{"compound": "first intermediate in the aqueous cleavage of the Si-Si bond of Si(SiH3)2F-SiH3 (a cluster model of silicon) by water (helped by NH3)", "system": "3 further explicit waters, etchant at 1 mol/L, associative path; at this point: adduct", "method": "B3LYP-D4/C-PCM", "Si–Si distance to the leaving group [Å]": 2.337, "new Si–O bond length [Å]": 1.745, "bond angle between the newly attached and departing groups [°]": 99}
{"compound": "the second transition state in the aqueous cleavage of the Si-Si bond of Si(SiH3)2F-SiH3 (a cluster model of silicon) by NH2O⁻", "system": "3 further explicit waters, etchant at 1 mol/L, associative path; at this point: Si-O forms", "method": "B3LYP-D4/C-PCM", "Si–Si distance to the leaving group [Å]": 2.418, "absolute value of the imaginary frequency [cm-1]": 43, "forming Si–O bond distance [Å]": 2.252, "bond angle between the attacking and departing groups [°]": 85}
{"compound": "second intermediate in the aqueous cleavage of the Si-Si bond of Si(OH)3-SiH2CH3 (a cluster model of carbon-doped silicon) by F⁻", "system": "3 further explicit waters, etchant at 1 mol/L, associative path; at this point: with the bond broken and a new group on the center", "method": "B3LYP-D4/C-PCM", "Si–Si distance to the leaving group [Å]": 4.175, "new Si–F bond length [Å]": 1.618, "bond angle between the newly attached and departing groups [°]": 149}
{"compound": "third transition structure on the aqueous OH⁻ pathway for Si-Si bond breaking in SiH2(SiH3)-SiH3 as a cluster model of silicon", "system": "1 further explicit water, etchant at 1 mol/L, associative path; at this point: H transfer", "method": "B3LYP-D4/C-PCM", "Si–Si distance to the leaving group [Å]": 4.038, "absolute value of the imaginary frequency [cm-1]": 1042}